When the C_Si–F_i center in elemental silicon (charge -1, Cs but nearly C2v symmetry, local vibrational mode: the 3rd highest of 3) is calculated with r²SCAN (remark: less sure, as it changed much in a smaller cell), the harm. freq. is 539 cm⁻¹ and the harmonic wavenumber ν̃ with the defect's carbon-12 atom replaced by carbon-13 is 526 cm⁻¹.
We ran r²SCAN on the C_Si–O_i center in quartz (silicon(IV) oxide) [P3_221] (charge 0, C1 symmetry, local vibrational mode: the 2nd highest of 5, in a phonon gap) (remark: its lab check passed, but had no case like this) and found that its harm. freq. is 1025 cm⁻¹ and its harmonic wavenumber ν̃ with the defect's carbon-12 atom replaced by carbon-13 is 1006 cm⁻¹.